Simulation summary

HSE06 (VASP, on relaxed structures) run on O hopping along Si⁰-Si²⁺-O at a Si(001)/SiO2 interface, model A (entry 12: Si-Si 2.33 Å, Si-O-Si 138°) finished: energy change in the hop = 4.63 eV, migration barrier = 5.35 eV